DFT results

r²SCAN+U predicts that Rb2NaMnF6 (I4/mmm, tetragonal) (temp. 300 K) has a lattice thermal conductivity of 1.6 W/(m K), an isotopically pure lattice thermal conductivity of 1.6 W/(m K), a lattice thermal conductivity in 100 nm grains of 1.4 W/(m K), a lattice thermal diffusivity of 0.67 mm²/s, an isochoric heat capacity of 2.45 MJ/(m³ K) and a heat capacity weighted anharmonic linewidth percent of frequency of 5.4.

r2SCAN meta-GGA gives CaYAgSe3 (P2_1/m, monoclinic) (temp. 300 K) a lattice thermal conductivity of 1.2 W/(m K), an isotopically pure lattice thermal conductivity of 1.2 W/(m K), a lattice thermal conductivity in 100 nm grains of 0.95 W/(m K), a lattice thermal diffusivity of 0.76 mm²/s, an isochoric heat capacity of 1.60 MJ/(m³ K) and a heat capacity weighted anharmonic linewidth percent of frequency of 4.4.

r2SCAN meta-GGA gives rhodium(III) sulfide (Rh2S3) (Pbcn, orthorhombic) (temp. 600 K) a lattice thermal conductivity of 9.9 W/(m K), an isotopically pure lattice thermal conductivity of 9.9 W/(m K), a lattice thermal conductivity in 100 nm grains of 6.3 W/(m K), a lattice thermal diffusivity of 3.9 mm²/s, an isochoric heat capacity of 2.53 MJ/(m³ K) and a heat capacity weighted anharmonic linewidth percent of frequency of 0.90.

r2SCAN meta-GGA predicts that YSiF7 (P2_1, monoclinic) (temp. 600 K) has a lattice thermal conductivity (a) of 1.4 W/(m K), a lattice thermal conductivity (b) of 1.8 W/(m K) and a lattice thermal conductivity (c) of 1.2 W/(m K).